Calculated properties

According to HSE06 on r2SCAN geometries, an In atom (bonded to 6 O; 3.95 Å from the defect) at an O vacancy holding one H (charge -1; as H on metal; the missing O was bonded to 3 In; nearest metals In at 1.4 Å, In at 1.9 Å, In at 2.3 Å, In at 3.1 Å and In at 3.8 Å) in amorphous form of In₂O₃ (remark: such values missed their lab check, which had only other elements; a learned potential made the glass; metals trap two of the electrons, and in HSE06 such forms are almost never as stable as charge +1) has a ¹¹⁵In C_Q of 23 MHz.
According to HSE06 on r2SCAN geometries, an In atom (bonded to 5 O at 2.04 to 2.64 Å) in low-density amorphous InGaZnO₄ (5.24 g/cm³) (quenched, defect-free, sample ID 4) (remark: such values missed their lab check, which had only other elements; a learned potential made the glass) has a ¹¹⁵In C_Q of -285 MHz.
According to HSE06 on r2SCAN geometries, an In atom (with a share of the trapped electrons; neighbours O at 2.14, 2.18 and 2.20 Å; nearest metal In at 2.84 Å; 4.04 Å from the defect) at interstitial H (charge -1; as a hydroxyl; nearest metals Zn at 2.5 Å, Zn at 2.6 Å, Zn at 2.6 Å, In at 2.9 Å and In at 2.9 Å) in amorphous In-Ga-Zn oxide (In:Ga:Zn = 5:1:3) (remark: such values missed their lab check, which had only other elements; a learned potential made the glass; metals trap two of the electrons, and in HSE06 such forms are almost never as stable as charge +1; includes a lasting rearrangement of the glass) has a ¹¹⁵In C_Q of 335 MHz and an EFG tensor asymmetry of 0.55.
At the LAK on r2SCAN geometries level, an In atom (bonded to 5 O at 2.06 to 2.23 Å) in amorphous indium gallium zinc oxide with an atomic ratio of In:Ga:Zn = 1:3:2 (quenched, defect-free, sample ID 3) (remark: such values missed their lab check, which had only other elements; a learned potential made the glass; the sign means little, as η is near 1) shows a ¹¹⁵In C_Q of -256 MHz.
At the HSE06 on r2SCAN geometries level, an In atom (bonded to 5 O; 2.77 Å from the defect) at interstitial H (charge +1; as a hydroxyl; nearest metals Ga at 2.7 Å, In at 2.8 Å, In at 2.8 Å, In at 2.8 Å and Zn at 2.9 Å) in amorphous In-Ga-Zn oxide (In:Ga:Zn = 3:1:2) (remark: such values missed their lab check, which had only other elements; a learned potential made the glass; includes a lasting rearrangement of the glass) shows a ¹¹⁵In C_Q of 151 MHz.
At the LAK on r2SCAN geometries level, an In atom (bonded to 6 O; 3.77 Å from the defect) at an O vacancy holding two H (charge +2; as one H on metal and a hydroxyl; the missing O was bonded to 3 In and 1 Zn; nearest metals Zn at 1.9 Å, In at 2.1 Å, In at 2.2 Å, In at 2.4 Å and In at 3.6 Å) in amorphous indium gallium zinc oxide with an atomic ratio of In:Ga:Zn = 4:1:1 (remark: such values missed their lab check, which had only other elements; a learned potential made the glass) shows a ¹¹⁵In C_Q of -331 MHz.
At the HSE06 on r2SCAN geometries level, an In atom (bonded to 6 O; 3.90 Å from the defect) at an O vacancy holding one H (charge -1; as H on metal; the missing O was bonded to 3 In and 1 Ga; nearest metals In at 1.8 Å, In at 2.4 Å, Ga at 2.6 Å, In at 3.5 Å and In at 3.6 Å) in amorphous indium gallium zinc oxide with an atomic ratio of In:Ga:Zn = 2:1:1 (remark: such values missed their lab check, which had only other elements; a learned potential made the glass; it may ionize in a larger cell; metals trap two of the electrons, and in HSE06 such forms are almost never as stable as charge +1; includes a lasting rearrangement of the glass) shows a ¹¹⁵In C_Q of 242 MHz.
At the r2SCAN with semicore states level, an In atom (bonded to 5 O at 2.07 to 2.21 Å) in amorphous indium gallium zinc oxide with an atomic ratio of In:Ga:Zn = 10:1:1 (quenched, defect-free, sample ID 2) (remark: such values missed their lab check, which had only other elements; a learned potential made the glass) shows a ¹¹⁵In C_Q of 391 MHz.